With r²SCAN+D4, we obtain for AlGeTe3 (space group P-31m) an average frequency-normalised phonon broadening at 300 K from r2SCAN including dispersion interactions of 2.5 %, a lattice thermal conductivity anisotropy κ_max/κ_min at 300 K (dispersion-corrected r2SCAN) of 5.5, a mean free path above which phonons carry half of the heat at 300 K (Boltzmann transport, r²SCAN) of 44.4 nm, an average lattice thermal conductivity κ_L at 300 K without isotope scattering (Boltzmann transport equation, r2SCAN) of 3.82 W m⁻¹ K⁻¹, a lattice thermal conductivity along the most conductive direction at 300 K (dispersion-corrected r2SCAN) of 5.2 W m⁻¹ K⁻¹ and a 4ph scattering rate Γ_4ph normalised by the total rate for heat-carrying modes at 300 K (BTE with r2SCAN force constants) of 5 %.